Simulation summary

LDA on r2SCAN+rVV10 geometries predicts that a (001)-oriented SrRuO$_{3}$/P4mm-PbTiO$_{3}$/SrRuO$_{3}$ heterostructure with RuO$_{2}$-terminated electrodes under short-circuit boundary conditions (25 cation-containing layers, PbO facing the electrodes, cubic SrRuO$_{3}$ perovskite strained into registry with the film, atomically abrupt, monodomain) (remark: the same calculation in HSE06 missed its lab check; carriers spilled into the film in r2SCAN+rVV10, so barriers and fields reflect a pinned band edge, not the interface) has an electron barrier (interface that the polarization points away from) of 1.00 eV, an electron barrier (interface that the polarization points toward) of -0.16 eV, a hole barrier (interface that the polarization points away from) of 0.60 eV and a hole barrier (interface that the polarization points toward) of 1.76 eV.
r2SCAN+rVV10 predicts that a shorted capacitor of wurtzite GaN (0001) between Cr(110) electrodes (8 cation planes thick, bcc Cr strained to fit the film, single domain) (remark: the same calculation in HSE06 missed its lab check; an interface reacted; sensitive to spin; carriers spilled into the film in r2SCAN+rVV10, so barriers and fields reflect a pinned band edge, not the interface; in GaN, electron barriers came out too high and hole barriers too low) has an electron barrier (interface that the polarization points away from) of -0.09 eV, an electron barrier (interface that the polarization points toward) of 1.44 eV, a hole barrier (interface that the polarization points away from) of 2.38 eV and a hole barrier (interface that the polarization points toward) of 0.86 eV.
PBEsol with a finer k-mesh on r2SCAN+rVV10 geometries gives an orthorhombic (Pca2_1) Hf$_{0.5}$Zr$_{0.5}$O$_{2}$(001) ferroelectric capacitor with Mo(110) electrodes at zero bias (abrupt-interface single-domain slab with 8 cation planes, ordered cation arrangement, film lattice imposed in plane on bcc Mo, zero of polarization at cubic fluorite, 1/6 O inserted at the top interface per topmost cation, P toward the top electrode) (remark: the same calculation in HSE06 missed its lab check) an electron barrier (interface that the polarization points away from) of 1.42 eV, an electron barrier (interface that the polarization points toward) of 1.31 eV, a hole barrier (interface that the polarization points away from) of 2.63 eV and a hole barrier (interface that the polarization points toward) of 2.73 eV.
RPBE on r2SCAN+rVV10 geometries predicts that a shorted capacitor of tetragonal (P4mm) PbTiO3 (001) between Pt(001) electrodes (17 cation planes thick, ending in TiO2, at -1% biaxial strain, fcc Pt strained to fit the film, abrupt single-domain model) (remark: the same calculation in HSE06 missed its lab check) has an electron barrier (interface that the polarization points away from) of 0.85 eV, an electron barrier (interface that the polarization points toward) of 0.80 eV, a hole barrier (interface that the polarization points away from) of 0.94 eV and a hole barrier (interface that the polarization points toward) of 1.00 eV.